Simulation summary

Q: What does r²SCAN ΔSCF on r²SCAN+rVV10 geometries give for an F atom (in F5W; bonded to W) of the adsorbed product of the step WF6 → WF5* + F* on bare Mo(110) slab (surface coverage 0.89 nm⁻²) (remark: not checked against measurements; the product may have lower forms; a charge-transfer final state, so the main line may lie higher)?
A: The ΔE_B(F 1s) relative to W-bonded F in WF6 gas with the surface's pre-adsorption work function added is -5.63 eV and the F 1s final-state shift (screening part only) vs. W-bonded F in WF6(g), after adding the adsorbate-free surface work function is -2.46 eV.

Q: What does r²SCAN on HSE06 geometries give for a missing Mg atom in magnesia (MgO) (charge -1, spin 1/2, about C4v symmetry, nucleus: Mg with 6 O at 2.01 to 2.22 Å, 2.22 Å from the atom with the most spin) (remark: HSE06, which gave the structure, may spread the hole too far)?
A: The C_Q(²⁵Mg) is 3.83 MHz and the site spin magnetisation (Voronoi-cell integration) is 0.006 electrons.

Q: What does ωB97M-V//ωB97X-D3(BJ) give for gaseous SiFCl2 (name: dichlorofluorosilyl radical)?
A: The adiabatic IE is 8.04 eV and the adiabatic EA is 2.92 eV.

Q: What does scalar-relativistic r²SCAN give for a two-atom system of uncharged Se and Bi in free space (lowest electronic state located, positive if the negative end points away from Bi)?
A: The dipole at 0.8 Å internuclear separation is -2.07 D, the dipole at 0.9 Å internuclear separation is -1.51 D, the dipole at 1 Å internuclear separation is -1.10 D, the dipole at 1.1 Å internuclear separation is -0.88 D, the dipole at 1.2 Å internuclear separation is -0.79 D and the dipole at 1.3 Å internuclear separation is -0.75 D.